First-principles data

We ran r²SCAN+U on La12Mo11O36 in P-1 and found that its density is 6.81 g/cm³.

When ErS₃Sc in Pnma is calculated with r²SCAN, the density is 4.89 g/cm³ and the energy above competing phases is 16 meV/atom.

We ran r²SCAN on C₃NNb₂ScTi in P4/nmm and found that its density is 6.19 g/cm³, its energy above competing phases is 33 meV/atom, its cohesive energy is 7.25 eV/atom and its states at Fermi level is 0.25 per eV per atom.

We ran r²SCAN on half-Heusler LiMgSb and found that its density is 3.48 g/cm³, its energy above competing phases is -85 meV/atom and its cohesive energy is 2.65 eV/atom.

When In₆N₁₃Zr₉ in P3̄m1 is calculated with r²SCAN, the density is 6.54 g/cm³, the energy above competing phases is 45 meV/atom, the cohesive energy is 5.88 eV/atom and the states at Fermi level is 0.12 per eV per atom.

We ran HSE on AuSc18Ga5O36 in P-3 and found that its density is 4.65 g/cm³.

We ran r²SCAN on ordered Mg₀.₆Hg₀.₄BeF₄ in I4₁/amd and found that its density is 4.56 g/cm³, its energy above competing phases is 68 meV/atom and its cohesive energy is 4.58 eV/atom.

We ran rev-vdW-DF2 on MoSeTe in C2/m and found that its density is 7.11 g/cm³, its energy above competing phases is 20 meV/atom and its states at Fermi level is 0.35 per eV per atom.

We ran r²SCAN on Lu7GeNb7WO32 in P1 and found that its density is 7.65 g/cm³, its energy above competing phases is 32 meV/atom and its cohesive energy is 6.93 eV/atom.

We ran r²SCAN+rVV10 on TaW in Cmmm and found that its density is 18.20 g/cm³, its energy above competing phases is 45 meV/atom, its cohesive energy is 8.43 eV/atom and its states at Fermi level is 0.75 per eV per atom.

When Ba6La3Cu6Ta3O25 in Cmmm is calculated with r²SCAN+U, the density is 7.44 g/cm³, the energy above competing phases is 13 meV/atom and the states at Fermi level is 0.05 per eV per atom.

We ran r²SCAN on Al₂O₉Sc₄ in P3̄c1 and found that its density is 3.96 g/cm³, its energy above competing phases is 80 meV/atom and its cohesive energy is 6.84 eV/atom.

When B₁₆IrRu₇ in Pmm2 is calculated with r²SCAN, the density is 8.23 g/cm³, the energy above competing phases is 11 meV/atom, the cohesive energy is 6.54 eV/atom and the states at Fermi level is 0.24 per eV per atom.

We ran r²SCAN+rVV10 on Ba7SrTi8O24 in I4mm and found that its density is 5.95 g/cm³, its energy above competing phases is 3 meV/atom and its cohesive energy is 6.62 eV/atom.

When CeLaN₂ in R3̄m is calculated with r²SCAN, the density is 7.35 g/cm³, the energy above competing phases is -4 meV/atom, the cohesive energy is 5.99 eV/atom and the states at Fermi level is 0.57 per eV per atom.

We ran r²SCAN on TlNb12WO33 in Pmmm and found that its density is 4.72 g/cm³, its energy above competing phases is 36 meV/atom, its cohesive energy is 6.60 eV/atom and its states at Fermi level is 0.05 per eV per atom.

We ran r²SCAN on CaMgMo₆Se₈ in P1̄ and found that its density is 6.05 g/cm³, its energy above competing phases is 24 meV/atom and its cohesive energy is 4.49 eV/atom.

We ran r²SCAN+rVV10 on BiGaHf₂O₁₆Ti₄ in P2 and found that its density is 6.89 g/cm³, its energy above competing phases is 33 meV/atom and its cohesive energy is 6.51 eV/atom.

When La₂O₇Sn₂ in Fd3̄m is calculated with r²SCAN, the density is 6.74 g/cm³, the energy above competing phases is -120 meV/atom and the cohesive energy is 5.90 eV/atom.

When NiRh₃Si₄ in R3 is calculated with r²SCAN, the density is 7.99 g/cm³, the energy above competing phases is 54 meV/atom, the cohesive energy is 5.66 eV/atom and the states at Fermi level is 0.29 per eV per atom.

As measured, Bi4PbS7 (orthorhombic) has a density of 6.97 g/cm³. When Bi₄PbS₇ in P3̄m1 is calculated with r²SCAN+rVV10, the density is 6.71 g/cm³, the energy above competing phases is 30 meV/atom and the cohesive energy is 3.36 eV/atom.

We ran r²SCAN on B₃Ir₃Ru₂ in P3m1 and found that its density is 14.87 g/cm³, its energy above competing phases is 76 meV/atom, its cohesive energy is 6.73 eV/atom and its states at Fermi level is 0.74 per eV per atom.

We ran r²SCAN on Cd₃F₆SSn in P1 and found that its density is 5.65 g/cm³, its energy above competing phases is 58 meV/atom and its cohesive energy is 3.44 eV/atom.

When Ba4ZnO in Cmcm is calculated with r²SCAN, the density is 3.87 g/cm³, the energy above competing phases is 48 meV/atom, the cohesive energy is 3.03 eV/atom and the states at Fermi level is 0.53 per eV per atom.

We ran r²SCAN on FeGaMn₄ in C2/m and found that its density is 7.17 g/cm³, its energy above competing phases is 4 meV/atom, its cohesive energy is 3.51 eV/atom and its states at Fermi level is 0.40 per eV per atom.

We ran r²SCAN on AlB2-type ScZn₂ and found that its density is 5.69 g/cm³, its energy above competing phases is -32 meV/atom, its cohesive energy is 2.73 eV/atom and its states at Fermi level is 0.55 per eV per atom.

When In₂LiSbTe₂ in I4̄m2 is calculated with r²SCAN+rVV10, the density is 5.11 g/cm³, the energy above competing phases is 8 meV/atom and the cohesive energy is 3.01 eV/atom.

When ordered NaIn₀.₅Ga₀.₅Se₂ in P2/m is calculated with r²SCAN, the density is 4.67 g/cm³, the energy above competing phases is 35 meV/atom and the cohesive energy is 3.17 eV/atom.

When BeMg₂₀Se₂₁ in P1 is calculated with HSEsol, the density is 3.36 g/cm³.

When As₂CoZr₂ in P3̄m1 is calculated with r²SCAN, the density is 7.43 g/cm³, the cohesive energy is 5.41 eV/atom and the states at Fermi level is 0.081 per eV per atom.

As measured, STi (hexagonal, P63/mmc) has a density of 4.46 g/cm³ (theoretical density). We ran r²SCAN on STi in P6̄m2 and found that its density is 4.47 g/cm³, its energy above competing phases is -125 meV/atom, its cohesive energy is 5.45 eV/atom and its states at Fermi level is 0.15 per eV per atom.

As measured, GeMgN2 (Pna21) has a density of 4.41 g/cm³ (X-ray density, X-ray powder diffraction). When orthorhombic GeMgN₂ in Pna2₁ is calculated with r²SCAN+rVV10, the density is 4.44 g/cm³, the energy above competing phases is -258 meV/atom and the cohesive energy is 4.66 eV/atom.